Simulation summary

AlN in P63mc, wurtzite structure, in biaxial tension in (10-10), equal strains in the plane, free along its normal | r²SCAN | out-of-plane strain at 0.8% biaxial strain -0.5 % | out-of-plane strain at 2% biaxial strain -1.1 % | out-of-plane strain at 4% biaxial strain -2.2 % | out-of-plane strain at 6% biaxial strain -3.1 % | out-of-plane strain at 8% biaxial strain -4.0 % | out-of-plane strain at 10% biaxial strain -4.9 %
Si in Fd-3m, ordered alloy with Mg on 1 of 16 Si sites, neutral Si15Mg cell of symmetry F-43m, in shear on (111) along [11-2], other stresses relaxed | r²SCAN | strain along the plane normal under 1.4% shear 0.0 % | strain along the plane normal under 3.5% shear 0.0 % | strain along the plane normal under 7% shear -0.1 % | strain along the plane normal under 10.5% shear -0.1 % | strain along the plane normal under 14% shear -0.1 % | strain along the plane normal under 17.5% shear -0.1 %